Within r2SCAN, the (010) facet of InAl2AsBi2 [Cm, #8] (4.5 Å film) is found to have a surface formation energy of 0.39 J/m².
Within HSE06@PBE, an atomically thin sheet of ordered GaTe0.5Se0.5 [R3m, #160] (3 layers) (remark: doubtful) is found to have an EA of 3.63 eV.
orthorhombic platinum silicide was studied in r2SCAN+SOC, where its electronic density of states near the Fermi level (within about 0.4 eV) equals 0.242 states/eV per atom.
ordered AlAs0.5Sb0.5 [Cm, #8] was studied in revPBE, where its effective mass of electrons equals 0.33 m_e.
AgCuIn4 [I422, #97] was studied in PBE, where its electronic density of states near the Fermi level (within about 0.4 eV) equals 0.359 states/eV per atom.
Within revPBE, a sheet of WMoS3O is found to have an E_mix (reference: WMoO4 and WMoS4 sheets of the same type) of 46.53 meV/atom.
Within MACE-MPA-0 (machine-learned potential), the (11-20) surface of InGaPSb [P3m1] (8.4 Å film) is found to have a surface formation energy of 0.42 J/m².
Within PBE, CoAg [P-6m2, #187] is found to have a length of lattice vector a of 2.714 Å, a c lattice constant of 4.587 Å, a crystal density of 9.466 g/cc, an average nearest-neighbor distance ⟨d_NN⟩ of 2.714 Å and a shortest nearest-neighbor distance of 2.714 Å.
Within PBE, ordered Ba0.5Sr0.5Hf0.25Zr0.75O3 [P-1, #2] is found to have a heat of formation of -3.33 eV/atom.
Neutral oxygen in an interstitial position in Hf2Ge [I4/mcm, #140] (24-atom cell, Hf-rich) was studied in r2SCAN (remark: doubtful: it includes the strain energy of another functional's geometry), where its energy of formation equals -4.32 eV.
Within r2SCAN, the (001) facet of eta-AuSn4 [Ccce, #68] (6.5 Å film) is found to have a work function Φ of 4.15 eV.
Within PBEsol, Na2MnTa3O8 [R3m, #160] is found to have a magnetic moment per atom of 0.16 μ_B/atom.
Within PBE+D3(BJ), an atomically thin sheet of arsenic(III) telluride [C2/m, #12] (1 layer) is found to have an EA of 4.05 eV.
Within HSE06, vanadium dioxide(R) is found to have a largest atomic spin magnetic moment of 1.027 μB.
The (110) facet of B20 PtAl (10.4 Å film) was studied in PBE, where its work function Φ equals 4.59 eV.
Within PBE+D3(BJ), neutral lithium in an interstitial position in K5Te3 [I4/m, #87] (32-atom cell, K-rich) (remark: doubtful: it includes the strain energy of another functional's geometry) is found to have an energy of formation of -1.13 eV.
Within PBE, PtAuIn4 [R-3m, #166] is found to have a C33 of 101.8 GPa and a C44 of 22.53 GPa.
Within PET-MAD-S 1.6 (machine-learned potential), an atomically thin sheet of HgSiCSe [R3m, #160] (1 layer) (remark: doubtful: it includes the strain energy of another functional's geometry) is found to have a heat of formation of 0.73 eV/atom.
The (010) surface of CdMg3O4 [Cm] (6.7 Å film) was studied in PBE, where its surface formation energy equals 1.08 J/m².
Within PBEsol, SbO [Pm-3m, #221] is found to have an average volume per atom of 16.4 Å3/atom.
Within SevenNet-l3i5+D3(BJ) (machine-learned potential), the (001) facet of magnesium metatitanate [C2/m, #12] (6.4 Å film) is found to have a surface formation energy of 0.88 J/m².
Within r2SCAN, substitutional iodine on the tellurium site in potassium telluride [Fm-3m, #225] (1 in 8) (remark: doubtful) is found to have a substitution energy of 0.90 eV.
An atomically thin sheet of BiNbS2Se2 [Pm, #6] (3 layers) was studied in r2SCAN+rVV10 (remark: doubtful), where its EA equals 5.39 eV.
The (10-10) facet of indium(III) nitride (9.2 Å film) was studied in r2SCAN, where its calculated energy gap equals 0.47 eV. Experiment gives bulk InN (wurtzite, P63mc) a band gap of 0.7 eV (298 K, approximate).
Nb4C3N2 [C2/m] was studied in RPBE, where its electronic density of states near the Fermi level (within about 0.4 eV) equals 0.296 states/eV per atom.
Within PBEsol, ordered InBr0.5I0.5 [Amm2, #38] is found to have a transverse wave speed c_T in a polycrystalline solid of 1.308 km/s and a Debye temperature from elastic constants of 136.6 K.
A neutral O interstitial in MnP2O6 [P-31m] (27-atom cell, from the pure elements) was studied in PBEsol, where its energy of formation equals 2.95 eV.
Ba2Ca2Li3MgZn4 [Pm, #6] was studied in PBE, where its heat of formation equals -0.11 eV/atom.
Within optB88-vdW, rock salt yttrium antimonide is found to have a heat of formation of -1.26 eV/atom. Experimentally, YSb (Fm-3m) has a formation enthalpy of -50 kcal/mol (NaCl type).
Within mBJ, LaY2AlO6 [Cmc21, #36] is found to have a directionally averaged hole effective mass (harmonic mean) of 2.342 m_e.
Within LDA, PdNiSi2 [Pmn21] is found to have a heat of formation of -0.56 eV/atom.
Within PBEsol, Hf2TiN2 [P2/m] is found to have a mean bond length at the Ti site for 3-fold coordination of 2.127 Å.